Calculated properties

Q: What does DFT (PBEsol) give for BaLaNi2As2 (P-3m1, trigonal)?
A: The electronic DOS in a window of about ±0.2 eV centered on the Fermi energy is 0.469 states/eV per atom, the Hill-averaged shear modulus GH is 38.75 GPa, the VRH Young's modulus is 100.8 GPa, the stiffness matrix element C11 is 148.2 GPa, the stiffness matrix element C12 is 75.40 GPa and the stiffness matrix element C13 is 50.29 GPa.

Task: estimate the HISS result for a (101)-oriented surface of BaScAs (P4/nmm, tetragonal) (15.9 Å slab).
Answer: electronic DOS in a window of about ±0.2 eV centered on the Fermi energy 0.677 states/eV per atom

Q: What does r2SCAN+SOC give for the (101) surface of Au2SiTe4 (I-42m) (5.2 Å film)?
A: The electronic DOS in a window of about ±0.2 eV centered on the Fermi energy is 0.755 states/eV per atom.

Task: estimate the SOGGA result for a (100)-oriented slab of La2Pd2Ge (≈11-Å-thick layer with the outermost La substituted by Y, indices in the ordered crystal's lattice basis).
Answer: electronic DOS in a window of about ±0.2 eV centered on the Fermi energy 0.581 states/eV per atom

Task: estimate the r2SCAN meta-GGA result for a (010)-oriented surface of Pd2NiTe2 (Ibam, orthorhombic) (11.3 Å slab).
Answer: electronic DOS in a window of about ±0.2 eV centered on the Fermi energy 0.502 states/eV per atom

Q: What does DFT (PBEsol) give for Ti4GaC2Se (P-6m2, hexagonal)?
A: The electronic DOS in a window of about ±0.2 eV centered on the Fermi energy is 0.265 states/eV per atom, the Hill-averaged shear modulus GH is 124.3 GPa, the VRH Young's modulus is 296.0 GPa, the stiffness matrix element C11 is 328.3 GPa, the stiffness matrix element C12 is 74.56 GPa and the stiffness matrix element C13 is 82.68 GPa.

Q: What does DFT (PBEsol) give for a (001)-oriented surface of SrNi2Ga2 (Fddd, orthorhombic) (9.4 Å slab)?
A: The electronic DOS in a window of about ±0.2 eV centered on the Fermi energy is 0.660 states/eV per atom.

Q: What does r2SCAN+D3(BJ) give for a two-dimensional crystal of TaSn2Se6 (C2/m, monoclinic) (2L)?
A: The electronic DOS in a window of about ±0.2 eV centered on the Fermi energy is 0.186 states/eV per atom.

Task: estimate the DFT (PBEsol) result for a (110)-oriented surface of ScTi2Ru3 (P4/mmm, tetragonal) (8.7 Å slab) (remark: doubtful).
Answer: electronic DOS in a window of about ±0.2 eV centered on the Fermi energy 0.804 states/eV per atom

Q: What does r2SCAN meta-GGA give for the (11-20) surface of VB3 (R-3m) (4.4 Å film)?
A: The electronic DOS in a window of about ±0.2 eV centered on the Fermi energy is 0.316 states/eV per atom.

Task: estimate the DFT (PBEsol) result for a (11-20)-oriented surface of Zr3N2 (R3m, rhombohedral) (9.6 Å slab).
Answer: electronic DOS in a window of about ±0.2 eV centered on the Fermi energy 0.791 states/eV per atom

Q: What does r2SCAN meta-GGA give for a (010)-oriented surface of TiV6Mo5 (Cmmm, orthorhombic) (12.9 Å slab)?
A: The electronic DOS in a window of about ±0.2 eV centered on the Fermi energy is 1.107 states/eV per atom.

Q: What does r2SCAN meta-GGA give for a (100)-oriented surface of LaNi2GeN (Cmcm, orthorhombic) (7.3 Å slab)?
A: The electronic DOS in a window of about ±0.2 eV centered on the Fermi energy is 0.598 states/eV per atom.

Q: What does r2SCAN meta-GGA give for a (10-11)-oriented surface of Co2Sb3 (R-3c, rhombohedral) (5.2 Å slab)?
A: The electronic DOS in a window of about ±0.2 eV centered on the Fermi energy is 1.002 states/eV per atom.

Task: estimate the DFT-LDA result for a two-dimensional crystal of tantalum(IV) selenide (TaSe2) (R-3m, rhombohedral) (4L).
Answer: electronic DOS in a window of about ±0.2 eV centered on the Fermi energy 0.572 states/eV per atom

Q: What does r2SCAN meta-GGA give for the (010) surface of La2CoPtGe4 (Amm2) (10.7 Å film)?
A: The electronic DOS in a window of about ±0.2 eV centered on the Fermi energy is 0.568 states/eV per atom.

Q: What does DFT-LDA give for MgPd4Sn2 (R-3m)?
A: The electronic DOS in a window of about ±0.2 eV centered on the Fermi energy is 0.478 states/eV per atom.

Q: What does HSE06 hybrid DFT give for a (11-20)-oriented surface of Hf3O (P6322, hexagonal) (13.8 Å slab)?
A: The electronic DOS in a window of about ±0.2 eV centered on the Fermi energy is 0.462 states/eV per atom.

Task: estimate the HSE06 hybrid DFT result for the (010) surface of Sc3NiZn2 (Cmmm) (20.6 Å film).
Answer: electronic DOS in a window of about ±0.2 eV centered on the Fermi energy 0.535 states/eV per atom

Q: What does DFT (PBEsol) give for CaRuAsF (P4/nmm, tetragonal)?
A: The electronic DOS in a window of about ±0.2 eV centered on the Fermi energy is 0.242 states/eV per atom.

Task: estimate the DFT (PBEsol) result for the (100) surface of Ti4MoIr3 (I4/mmm) (8.8 Å film).
Answer: electronic DOS in a window of about ±0.2 eV centered on the Fermi energy 0.721 states/eV per atom

Task: estimate the HSE06 hybrid DFT result for a (010)-oriented surface of In2PSb (P21/m, monoclinic) (11.0 Å slab).
Answer: electronic DOS in a window of about ±0.2 eV centered on the Fermi energy 0.300 states/eV per atom

Task: estimate the HISS result for the (110) surface of TaPd (P4/mmm) (9.8 Å film).
Answer: electronic DOS in a window of about ±0.2 eV centered on the Fermi energy 0.691 states/eV per atom

Task: estimate the DFT (PBEsol) result for a (10-10)-oriented surface of SrMgAu2Ga2 (P-3m1, trigonal) (7.7 Å slab) (remark: doubtful).
Answer: electronic DOS in a window of about ±0.2 eV centered on the Fermi energy 0.595 states/eV per atom

Task: estimate the HISS result for a (001)-oriented surface of In2GaSb3 (C2/m, monoclinic) (16.8 Å slab).
Answer: electronic DOS in a window of about ±0.2 eV centered on the Fermi energy 0.381 states/eV per atom

Task: estimate the HSE06 hybrid DFT result for a (110)-oriented surface of TiNi2Sn (Fm-3m, cubic) (8.5 Å slab) (remark: doubtful).
Answer: electronic DOS in a window of about ±0.2 eV centered on the Fermi energy 0.534 states/eV per atom

Q: What does HSE06 hybrid DFT give for a (101)-oriented surface of Nb5Cu (P4/mmm, tetragonal) (12.4 Å slab)?
A: The electronic DOS in a window of about ±0.2 eV centered on the Fermi energy is 0.735 states/eV per atom.

Q: What does DFT-LDA give for a (110)-oriented surface of AgIn4 (I4/mmm, tetragonal) (9.3 Å slab) (remark: doubtful)?
A: The electronic DOS in a window of about ±0.2 eV centered on the Fermi energy is 0.485 states/eV per atom.

Task: estimate the r2SCAN+rVV10 result for the (100) surface of ZrPt7Si2 (I4/mmm) (7.9 Å film).
Answer: electronic DOS in a window of about ±0.2 eV centered on the Fermi energy 0.407 states/eV per atom

Task: estimate the r2SCAN+SOC result for a (100)-oriented surface of Ta2WTiC4 (I-4m2, tetragonal) (11.0 Å slab).
Answer: electronic DOS in a window of about ±0.2 eV centered on the Fermi energy 0.336 states/eV per atom

Task: estimate the HSE06 hybrid DFT result for a (001) film of PtPd8Sn2 (about 12 Å thick (on the ordered crystal's own axes), with Ni for the outermost Pd).
Answer: electronic DOS in a window of about ±0.2 eV centered on the Fermi energy 0.395 states/eV per atom, DOS spin polarization near EF -3.21 % and maximum local spin moment 1.232 μB

Q: What does GAM give for a (100)-oriented surface of CeTiGe (P4/nmm, tetragonal) (4.0 Å slab)?
A: The electronic DOS in a window of about ±0.2 eV centered on the Fermi energy is 3.840 states/eV per atom, the DOS spin polarization near EF is 72.17 % and the maximum local spin moment is 1.417 μB.